Simulation summary

Formula	Case	Method	Remark	Result
V_N–H pair near the Si3N4/Al0.25Ga0.75N heterointerface on the polar faces	within Al0.25Ga0.75N at 1.4 Å from interface 1, formed by Si3N4 and the metal-polar (0001) surface of Al0.25Ga0.75N	HSE06 hybrid DFT	one site in one model; one charge is only metastable; this method missed its lab check	ε(0/-1) − E_VBM, Al0.25Ga0.75N 4.12 eV; ε(-1/-2) − E_VBM, Al0.25Ga0.75N 4.41 eV
Ga on Al's site near the interface of Al2O3 on Al0.25Ga0.75N(0001)	1.2 Å into the amorphous Al2O3 from interface 2, the N face, (000-1), of Al0.25Ga0.75N against Al2O3, at a site bonded to 1 N + 4 O	HSE06 hybrid DFT	one site in one model; this method missed its lab check	ε(+1/0) − E_VBM, Al0.25Ga0.75N 0.28 eV; (+1/0) charge transition level below the CBM of Al0.25Ga0.75N 3.43 eV; Et − Ev (+1/0), a-Al2O3 1.21 eV; CTL (+1/0) depth below the a-Al2O3 CBM 4.22 eV